[r²SCAN + SOC] Lu2O3 in Ia-3, cubic, holes: thermoelectric power at 300 K and a carrier density of 1e+18 cm⁻³ = 624 μV K⁻¹, thermoelectric power at 300 K and a carrier density of 1e+19 cm⁻³ = 427 μV K⁻¹, thermoelectric power at 300 K and a carrier density of 1e+20 cm⁻³ = 239 μV K⁻¹, thermoelectric power at 300 K and a carrier density of 1e+21 cm⁻³ = 90 μV K⁻¹
[HSE06 + SOC] SnS in Cmc21, orthorhombic, holes: thermoelectric power at 300 K and a carrier density of 1e+18 cm⁻³ = 425 μV K⁻¹, thermoelectric power at 300 K and a carrier density of 1e+19 cm⁻³ = 233 μV K⁻¹, thermoelectric power at 300 K and a carrier density of 1e+20 cm⁻³ = 86 μV K⁻¹, thermoelectric power at 300 K and a carrier density of 1e+21 cm⁻³ = 44 μV K⁻¹